Calculated properties

ZnIr2S4 (Fd-3m), at 600 K
functional: r²SCAN
upper cut-off frequency enclosing 50% of the integrated spectral thermal conductivity κ(ω): 59 cm⁻¹
upper cut-off frequency enclosing 90% of the integrated spectral thermal conductivity κ(ω): 105 cm⁻¹